When SnSi3S8 (#5) (on the lattice of SnSi3Se8) is calculated with N12, the computed bandgap is 2.40 eV.
When Ba4CaTe5 (#166) is calculated with HSE06 hybrid DFT, the computed lowest direct bandgap is 2.805 eV.
When SnSc2Te4 (#119) is calculated with rev-vdW-DF2, the cell parameter a is 6.014 angstrom, the unit cell dimension c is 11.93 angstrom, the density is 5.537 g/cm³, the ⟨d_NN⟩ is 2.906 angstrom and the minimum Sn–neighbor distance d_min is 3.007 angstrom.
We ran MACE-MPA-0 (machine-learned potential) on AgCu3Bi3 (#107) and found that its mean atomic volume is 21.5 A^3/atom.
When W3Co2Cu3 (#189) is calculated with MACE-MPA-0 (machine-learned potential), the incompressibility is 218 GPa.
Measurements on GaAs (F-43m) find a hole mass of 0.5 m_e (298 K). When wurtzite GaAs (P63mc) is calculated with DFT (PBEsol), the m_h* (harmonic average over directions) is 0.080 m0.
We ran HSE06 hybrid DFT on Y5Se4S (#139) and found that its computed bandgap is 0.00 eV.
When C46H54Si2 (#2) is calculated with rVV10, the lowest optical-branch frequency at the BZ center (negative for an imaginary mode) is 29.65 1/cm.
When MgSnCl6 (P312) is calculated with MACE-MPA-0 (machine-learned potential), the G_VRH is 15.81 GPa, the E_Hill is 40.01 GPa, the c11 is 48.69 GPa, the c12 is 18.97 GPa, the c13 is 16.12 GPa and the c33 is 56.11 GPa.
We ran MS-B86bl on Ba3ZnN2O (#123) and found that its mean atomic volume is 22.5 A^3/atom.
In the lab, Ni3N (P6322) shows a = 4.63, c = 4.31 Å. In the lab, Ni3N (hexagonal, P6322) shows a density of 7.66 g/cm³. We ran r2SCAN meta-GGA on Ni3N (P6322) and found that its cell parameter a is 4.580 angstrom, its unit cell dimension c is 4.245 angstrom, its density is 8.187 g/cm³, its ⟨d_NN⟩ is 1.869 angstrom, its shortest Ni–X distance (X in the first shell) is 1.869 angstrom and its distance from nickel to the furthest atom in its first coordination sphere is 1.869 angstrom.
When Sc5Ag4Cd (P4/mmm) is calculated with HSEsol, the computed bandgap is 0.00 eV.
In experiments on GeTe (distorted rock-salt, R3m), the refractive index is 6 (electronic part, low-frequency (long-wavelength) limit). We ran DFT-LDA on γ-GeTe (#62) and found that its onset of the high-absorption region (α ≥ 10/μm) is 0.777 eV, its reflectance (589 nm) is 72.75 %, its refractive index at 589 nm is 4.063, its optical extinction coefficient at a wavelength of 589 nm is 5.832, its refractive index at 193 nm is 1.405 and its optical extinction coefficient at a wavelength of 193 nm is 1.994.
We ran PET-OMat-S (machine-learned potential) on Au15AgSn4 (#123) (on the lattice of Pd15AgSn4) and found that its incompressibility is 243 GPa.
We ran r2SCAN+rVV10 on Ti4SiC5 (#160) and found that its density is 3.930 g/cm³, its ⟨d_NN⟩ is 1.892 angstrom, its cell parameter a is 3.026 angstrom, its unit cell dimension c is 44.69 angstrom and its first-shell ⟨d⟩ at the Ti site is 2.078 angstrom.
We ran DFT (PBEsol) on lacunar spinel Ti4GaS8 and found that its E_f is -1.34 eV per atom.